Simulation summary

formula; symmetry; method; remark; mixing enthalpy with respect to C2/m Hf3GeO8 and C2/m Si3GeO8 [meV per atom]
Hf2SiGeO8; P-1; TPSS; doubtful: it includes the strain energy of another functional's geometry; 64.93
HfSi2GeO8; P-1; PW91; doubtful: it includes the strain energy of another functional's geometry; 73.52